compound & symmetry & system & method & result \\
\hline
rhombohedral ZnS$_{2}$C$_{2}$O$_{6}$F$_{6}$ & R-3, No. 148 & - & rVV10 & mean electron effective mass 1.36 electron masses \\
tetragonal Ti$_{8}$Ta & I4/mmm, No. 139 & (100) surface, 8.7 Å thick film & EAM (force field) & surface energy 1.5 J/m² \\
cubic Ti$_{6}$CSb$_{2}$ & Fm-3m, No. 225 & (111) surface, 19.1 Å thick film & SOGGA & density of states within about 0.2 eV of the Fermi level 1.070 states/eV per atom \\
monoclinic TaMoIr$_{4}$Co$_{2}$ & Pm, No. 6 & - & HSE06 & calculated band gap 0.0 eV \\